| formula | theory | density [g/cm3] | energy relative to competing phases [meV atom⁻¹] | E_coh [eV atom⁻¹] | expt. |
|---|---|---|---|---|---|
| orthorhombic silicon diarsenide | r2SCAN meta-GGA | 3.98 | -30 | 3.58 | density = 4.3 g/cm³ |